Calculated properties

At the PBEsol+DMFT level, SrLaNiO₄ (space group Cmcm, no. 63) shows a largest screened d-shell local moment in the paramagnetic phase of 0.544 μ_B, a largest instantaneous d-shell moment m_inst of 1.348 μ_B and a ratio of the quasiparticle effective mass to the band mass of 2.434.
At the PBEsol+DMFT level, CoAu₂Ga₂ (space group P3m1, no. 156) shows a largest screened d-shell local moment in the paramagnetic phase of 0.539 μ_B, a largest instantaneous d-shell moment m_inst of 1.480 μ_B and a ratio of the quasiparticle effective mass to the band mass of 1.642.